- Ti3Co2Rh (P4/mmm): r2SCAN reflection dip wavelength λ_dip 740 nm, reflectivity at the bottom of the spectral dip 44 %